{"compound": "Br4Cd2Cl4K3Rb", "space_group": "Amm2", "method": "r2SCAN", "remark": "doubtful", "hole mass (harmonic mean over directions) [m_e]": 1.756}
{"compound": "S4SnTe", "space_group": "Pmn21", "system": "2D sheet, 3L", "method": "r2SCAN+D3(BJ)", "hole mass (harmonic mean over directions) [m_e]": 0.554}
{"compound": "Ba2In2O5", "space_group": "C2/m", "method": "PBEsol", "remark": "doubtful", "hole mass (harmonic mean over directions) [m_e]": 1.394}
{"compound": "FO2STl", "space_group": "P21/m", "method": "r2SCAN", "hole mass (harmonic mean over directions) [m_e]": 1.801}
{"compound": "Ag2KRbTe2", "space_group": "P-3m1", "method": "PBEsol", "hole mass (harmonic mean over directions) [m_e]": 0.112, "shear modulus (Hill average) [GPa]": 15.82, "Young's modulus (Hill average) [GPa]": 39.72, "elastic constant C11 [GPa]": 77.01, "elastic constant C12 [GPa]": 34.74}
{"compound": "FrTl2Cl3", "space_group": "I4/mmm", "method": "r2SCAN", "hole mass (harmonic mean over directions) [m_e]": 0.840}
{"compound": "Bi2BrIO2", "space_group": "P4mm", "system": "2D sheet, 1 monolayer", "method": "PBEsol+D3(BJ)", "hole mass (harmonic mean over directions) [m_e]": 0.445}
{"compound": "AsCsH2", "space_group": "Cm", "method": "HSE06", "remark": "doubtful", "hole mass (harmonic mean over directions) [m_e]": 2.111}
{"compound": "Mg2O8Sn5Zn", "space_group": "Pmm2", "method": "HSE06", "hole mass (harmonic mean over directions) [m_e]": 1.594}
{"compound": "In2O5Sn", "space_group": "Cmcm", "method": "SG4", "remark": "doubtful", "hole mass (harmonic mean over directions) [m_e]": 1.170}
{"compound": "Mg2PbF6", "space_group": "P-31m", "method": "PBEsol", "remark": "doubtful", "hole mass (harmonic mean over directions) [m_e]": 1.202}
{"compound": "As2Ga4PSb", "space_group": "P-4m2", "method": "PBEsol", "hole mass (harmonic mean over directions) [m_e]": 0.066}
{"compound": "barium orthogermanate", "space_group": "P21/m", "method": "r2SCAN", "remark": "doubtful", "hole mass (harmonic mean over directions) [m_e]": 2.801}
{"compound": "Ag3AuIn4O8", "space_group": "R-3m", "method": "OFR2", "remark": "doubtful", "hole mass (harmonic mean over directions) [m_e]": 0.793}
{"compound": "BeHgTe5Zn3", "space_group": "P1", "method": "PBEsol", "hole mass (harmonic mean over directions) [m_e]": 0.191, "energy of mixing from BeZn4Te5 and BeHg4Te5 in the I-4 structure [meV/atom]": 2.998}
{"compound": "Al2InN4Y", "space_group": "P2/m", "method": "r2SCAN", "hole mass (harmonic mean over directions) [m_e]": 0.601, "highest zone-centre vibration of the computed cell [cm⁻¹]": 666.1}
{"compound": "GeO16Si3Sr8", "space_group": "P1", "method": "r2SCAN", "remark": "doubtful", "hole mass (harmonic mean over directions) [m_e]": 2.635}
{"compound": "AtLaO", "space_group": "P4/nmm", "method": "r2SCAN+D3(BJ)", "remark": "doubtful", "hole mass (harmonic mean over directions) [m_e]": 0.575}
{"compound": "I4In2RbTl", "space_group": "P2/m", "method": "LDA", "remark": "doubtful", "hole mass (harmonic mean over directions) [m_e]": 0.291}
{"compound": "HgSe2Sn", "space_group": "R3m", "system": "2D sheet, 1 monolayer", "method": "rVV10", "hole mass (harmonic mean over directions) [m_e]": 0.138}
{"compound": "AgInO8Se2", "space_group": "C2/m", "method": "r2SCAN", "remark": "doubtful", "hole mass (harmonic mean over directions) [m_e]": 3.274}
{"compound": "Ge4SeTe3", "space_group": "P2/c", "method": "r2SCAN", "hole mass (harmonic mean over directions) [m_e]": 0.086}
{"compound": "NaAgCdSe2", "space_group": "P3m1", "method": "r2SCAN", "remark": "doubtful: the gap is so narrow that the bands may be inverted", "hole mass (harmonic mean over directions) [m_e]": 0.265}
{"compound": "AsNbO4", "space_group": "P-1", "system": "sheet, 1 layer", "method": "rVV10", "hole mass (harmonic mean over directions) [m_e]": 2.199}